DFT results

hydroxylated wurtzite ZnO(0001) surface with 5.6 OH per nm² in bridge sites, surface Zn atom (bonded to 3 O, and to Cl of the adsorbate; 1.3 Å below the adsorbate-free surface's top heavy atom) beside reacted SiCl4 (split into Cl3Si (on O) and Cl (on Zn)), adsorption density 0.92 nm⁻²
functional: r²SCAN ΔSCF on r²SCAN+rVV10 geometries
remark: its lab check passed, but had no case like this; the slab has an unscreened polarization field; the slab's own field lowers the top's lines by roughly 0.2 eV against the substrate's; other products may be lower
core-level Zn 2p3/2 binding-energy shift (relative to the substrate's own line): 0.05 eV
initial-state part of the Zn 2p3/2 shift (relative to the substrate's own line): 0.01 eV

pristine am-InGaZnO₄ surface, surface Zn atom (bonded to 3 O, and to O of the adsorbate; 1.6 Å below the adsorbate-free surface's top heavy atom) beside reacted HCOOH (split into CHO2 (on In and Zn) and H (on O)), adsorption density 0.86 nm⁻²
functional: r²SCAN ΔSCF on r²SCAN+rVV10 geometries
remark: its lab check passed, but had no case like this; one small patch, and a learned potential made the glass; other products may be lower
core-level Zn 2p3/2 binding-energy shift (relative to the substrate's own line): 0.48 eV
initial-state part of the Zn 2p3/2 shift (relative to the substrate's own line): 0.22 eV
final-state (screening) part of the Zn 2p3/2 shift (relative to the substrate's own line): 0.26 eV